Calculated properties

According to r²SCAN+rVV10, a gain peak (mostly the O-H stretch of weakly hydrogen-bonded OH bonded to Si) in the infrared difference spectrum (after less before, reacting groups only, field normal to the surface, 20 cm-1 line width) of the step O-H* + O-MoCl4* → (O)2MoCl3* + HCl (earlier: MoCl5 binds at O-H and loses Cl as HCl) on amorphous SiO₂ with a surface OH density of 4.1 nm⁻² (A_cell = 1.5 nm²) (remark: such values missed their lab check in r2SCAN+rVV10; one small patch, and a learned potential made the glass; the product may have lower forms) has a harmonic wavenumber of 3697 cm-1.

At the r²SCAN+rVV10 level, a gain peak (mostly the Si-H stretch of SiH bonded to three Si; the lower in wavenumber of 2 such) in the infrared difference spectrum (after less before, reacting groups only, field normal to the surface, 20 cm-1 line width) of the step Si-H* + SiMe3(NMe2) → Si-SiMe3* + HNMe2 on H-terminated Si(110) (one H per surface Si atom) (A_cell = 1.3 nm²) (remark: the product may have lower forms) shows a harmonic wavenumber of 2173 cm-1.